First-principles data

According to r²SCAN, from the optical spectrum, tetragonal Ba$_{4}$RuSi (P4/nmm) (wavelength: 633, thickness: 10) has a plasma frequency of the conduction electrons of 1.06 eV.
At the r²SCAN, from the optical spectrum level, monoclinic Sc$_{5}$HfTi$_{2}$N$_{8}$ (C2/m) shows a plasma frequency of the conduction electrons of 5.35 eV.
According to r²SCAN, from the optical spectrum, tetragonal BaPd$_{2}$Al$_{2}$ (I4/mmm) has a plasma frequency of the conduction electrons of 5.35 eV.
According to r²SCAN, from the optical spectrum, cubic Sc$_{12}$Hf$_{4}$N$_{15}$ (Im-3m) has a plasma frequency of the conduction electrons of 3.58 eV.
At the r²SCAN, from the optical spectrum level, SrZn5 (P6/mmm) shows a plasma frequency of the conduction electrons of 6.05 eV.
According to r²SCAN+rVV10, from the optical spectrum, cubic Ba$_{3}$NTe (Pm-3m) has a plasma frequency of the conduction electrons of 3.47 eV.
At the r²SCAN, from the optical spectrum level, SnSF (P213) shows a plasma frequency of the conduction electrons of 1.15 eV.
At the r²SCAN, from the optical spectrum level, rhombohedral Ca$_{2}$P (R-3m) shows a plasma frequency of the conduction electrons of 2.07 eV.
According to r²SCAN+rVV10, from the optical spectrum, Ca2ThN2 (R-3m) has a plasma frequency of the conduction electrons of 2.86 eV.
At the r²SCAN, from the optical spectrum level, Ba3C6NF2 (R3m) shows a plasma frequency of the conduction electrons of 3.00 eV.
According to r²SCAN, from the optical spectrum, monoclinic Ca$_{3}$Sc$_{2}$S$_{5}$ (C2/m) has a plasma frequency of the conduction electrons of 3.16 eV.
At the r²SCAN, from the optical spectrum level, hexagonal ReB (P-6m2) shows a plasma frequency of the conduction electrons of 6.00 eV.
According to r²SCAN, from the optical spectrum, cubic KSr$_{3}$Ta$_{4}$O$_{12}$ (Im-3) has a plasma frequency of the conduction electrons of 4.49 eV.
According to r²SCAN, from the optical spectrum, trigonal Hf$_{2}$CI$_{2}$ (P-3m1) has a plasma frequency of the conduction electrons of 1.77 eV.
According to r²SCAN, from the optical spectrum, tetragonal Zr$_{13}$Re$_{2}$ (I4/m) has a plasma frequency of the conduction electrons of 2.42 eV.
According to r²SCAN+rVV10, from the optical spectrum, hexagonal GaB$_{4}$N$_{4}$ (P-6m2) has a plasma frequency of the conduction electrons of 4.77 eV.
According to PBEsol, from the optical spectrum, hexagonal Ba$_{5}$Tl$_{3}$ (P6$_{3}$/mcm) (wavelength: 555, thickness: 10) has a plasma frequency of the conduction electrons of 2.04 eV.
According to r²SCAN, from the optical spectrum, Rb12BaSn5I12 (P3m1) (wavelength: 555, thickness: 200) has a plasma frequency of the conduction electrons of 2.07 eV.
According to r²SCAN, from the optical spectrum, ScCd2 (P6222) has a plasma frequency of the conduction electrons of 3.42 eV.
At the r²SCAN, from the optical spectrum level, orthorhombic C$_{20}$H$_{56}$Br (Cmm2) shows a plasma frequency of the conduction electrons of 1.85 eV.
According to r²SCAN, from the optical spectrum, tetragonal TiMoRe$_{2}$ (I4/mmm) has a plasma frequency of the conduction electrons of 4.63 eV.
According to r²SCAN, from the optical spectrum, monoclinic Be$_{12}$SiB$_{6}$ (Cm) has a plasma frequency of the conduction electrons of 5.10 eV.
According to r²SCAN+rVV10, from the optical spectrum, tetragonal LaSb$_{9}$As (P4/nmm) has a plasma frequency of the conduction electrons of 7.18 eV.
At the r²SCAN, from the optical spectrum level, tetragonal Sr$_{2}$La$_{4}$Bi$_{3}$O$_{4}$Te (P4/mmm) shows a plasma frequency of the conduction electrons of 4.09 eV.